DFT results

- polycrystalline fcc Al interconnect line with a 0.5 nm nonconducting liner, trench depth = 2 × width, 295 K, diffuse wall scattering, grains as long as the line is wide: r2SCAN + a Boltzmann-Landauer line model (remark: not checked against measurements; some of the line model's inputs missed their lab checks) resistance per unit length for a 8 nm wide trench 1200 Ω/μm, resistance per unit length for a 10 nm wide trench 607 Ω/μm, resistance per unit length for a 15 nm wide trench 185 Ω/μm, resistance per unit length for a 20 nm wide trench 82.5 Ω/μm, resistance per unit length for a 50 nm wide trench 7.55 Ω/μm
- β-Si3N4(0001) with 6.0 NH2 and 6.0 NH per nm², etch step (*N)SnF3 + HCl(g) → *NH + SnClF3(g) (HCl breaking the last Sn-N back bond; once the site has reacted with 2 HF; Sn in place of the reacting Si atom; the site also has a dative bond to *NH; the site also has a dative bond to *NH2), 1.50 nm² cell: r2SCAN+rVV10 change in supercell dipole along the outward surface normal, from the pre-reaction surface to the post-reaction surface free of gaseous products 0.88 e Å
- gas-phase reaction Zr(NHtBu)(OMe)3 → Zr(OMe)3 + NHtBu: a collision-limit estimate on ωB97M-V//PBE0-D3(BJ) (remark: not checked against measurements) log10 of an upper bound on the high-pressure rate constant in s⁻¹ at 200 °C -22.4, log10 of an upper bound on the high-pressure rate constant in s⁻¹ at 300 °C -14.8, log10 of an upper bound on the high-pressure rate constant in s⁻¹ at 400 °C -9.5
- the reaction RuO(OH)* → RuO* + OH* on Ru(0001): optB88-vdW//rev-vdW-DF2 (remark: this method puts whole depositions too far uphill) reaction energy for separately adsorbed reactants and products 0.30 eV
- wurtzite AlN [P63mc], Sn on Al's site, charge +1, no free-carrier scattering, 1e20 defects/cm³: HSE06 (partly with r2SCAN force constants) + T-matrix and Boltzmann transport (remark: the same calculation in r2SCAN missed its lab check on dopants that give free carriers; the defect's scattering is probably a little low) mean phonon relaxation rate due to defect scattering at 2 THz 2.3 ns⁻¹, mean phonon relaxation rate due to defect scattering at 3 THz 27 ns⁻¹, mean phonon relaxation rate due to defect scattering at 4 THz 320 ns⁻¹, mean phonon relaxation rate due to defect scattering at 6 THz 110 ns⁻¹, mean phonon relaxation rate due to defect scattering at 8 THz 74 ns⁻¹, mean phonon relaxation rate due to defect scattering at 12 THz 67 ns⁻¹
- gaseous SnCl(NH2)3, name: triamidochlorotin: ωB97X-D3(BJ) d(Sn–Cl) 2.339 Å, centre-to-ligand Sn–N distance 1.999 Å, bond angle ∠(Cl–Sn–N) 109 deg, θ_N-Sn-N 110 deg
- isolated Li⁰–Xe⁰ atom pair, lowest electronic state found, classical scattering, repulsive part of the potential, vs. center-of-mass energy: scalar-relativistic PBE0 (remark: not checked against measurements) MTCS at 100 eV 2.52 Å², MTCS at 300 eV 1.27 Å², MTCS at 1000 eV 0.522 Å², MTCS at 3000 eV 0.206 Å²
- dehydrated a-SiO2 surface carrying free OH groups (1.4 per nm²) alongside strained, exposed Si atoms, C atom (in C5HF6O2; bonded to H and 2 C) of reacted hexafluoroacetylacetone (enol) (split into C5HF6O2 (on Si) and H (on O)), surface concentration Γ = 0.69 nm⁻²: HSE06 ΔSCF on r2SCAN+rVV10 geometries (remark: its lab check passed, but had no case like this; one small patch, and a learned potential made the glass; the surface is metastable, as it has a lower form; other products may be lower) C 1s XPS peak position on a binding-energy scale zeroed at the adsorbate-free surface's vacuum level and calibrated with one measured line 291.30 eV